Computed values

## In₅Ga₂ (P1̄)
DFT (r2SCAN) results
remark: metallic, and in good metals electrons carry most of the heat
bulk over shear modulus: 4.01
longitudinal sound speed: 2.82 km/s
transverse sound speed: 1.22 km/s
mean sound speed: 1.38 km/s
Debye temperature: 140 K
minimum lattice thermal conductivity: 0.34 W/(m K)

## ScZrAl₂ (Cmmm)
DFT (r2SCAN) results
mean Bader charge (Sc): 1.24 e
mean Bader charge (Zr): 0.75 e
mean Bader charge (Al): -0.99 e

## Ti4ON3 (Pm-3m)
DFT (r2SCAN) results
permittivity at 633 nm (ε1): -13
permittivity at 633 nm (ε2): 3.5

## Ag₂Mn₃(P₂O₇)₂ (P1̄)
hybrid DFT (HSE06) results
calculated band gap: 3.47 eV

## Sr₄InGa₂ (R3̄m)
DFT (r2SCAN) results
resistivity times mean free path along worst axis: 53.2 ×10⁻¹⁶ Ω m²
spin polarisation of current: -82 %

## AgAl₂ (Pmmn)
DFT (r2SCAN) results
states at the Fermi level: 0.29 per eV per atom

## Zr₂Co₂Au (P4/mbm)
DFT (r2SCAN) results
mean Bader charge (Zr): 1.55 e
mean Bader charge (Co): -0.92 e
mean Bader charge (Au): -1.27 e

## Sr2CaAg4Zn3 (P-4m2)
DFT (r2SCAN) results
calculated band gap: 0.00 eV

## Rh₂O₃ (R3̄c)
DFT (r2SCAN) results
field gradient Vzz (Rh): 0.136 ×10²¹ V/m²
field gradient's asymmetry (Rh): 0.00
field gradient Vzz (O): -5.36 ×10²¹ V/m²
field gradient's asymmetry (O): 0.28
quadrupole coupling size (O): 3.32 MHz
highest NQR line (O): 0.981 MHz

## Ca2Pt3Zn (R-3m)
DFT (r2SCAN) results
formation energy: -0.98 eV/atom

## C₁₂H₁₉NNiSi (P1̄)
r²SCAN+rVV10 results
hole mass (at 15° from the normal to the bc plane): 3.5 m_e
hole mass (at 15° from b): 11 m_e

## NbCrP (Pnma)
DFT (r2SCAN) results
site moments (Nb): -0.08 μB
site moments (Cr): 1.78 μB
site moments (P): -0.03 μB

## Tl₂BiSbTe₄ (P2/m)
r²SCAN+rVV10 results
distance to the next valence band: 0.34 eV

## Ti₅NbCo₆ (Immm)
DFT (r2SCAN) results
electrons per atom (filled shells, Ti 3d): 2.9
band centre from the Fermi level (filled shells, Ti 3d): -2.28 eV
electrons per atom (filled shells, Nb 4d): 4.5
band centre from the Fermi level (filled shells, Nb 4d): -2.57 eV
electrons per atom (filled shells, Co 3d): 7.8
band centre from the Fermi level (filled shells, Co 3d): -2.62 eV

## TlAg₂RuCl₆ (R3̄)
r²SCAN+rVV10 results
electron mass (in the ab plane): 5.5 m_e
electron mass (along c): 15 m_e

## ZrPdAl (Cmcm)
DFT (r2SCAN) results
mean Bader basin volume (Zr): 15.1 Å³
mean Bader basin volume (Pd): 25.6 Å³
mean Bader basin volume (Al): 12.3 Å³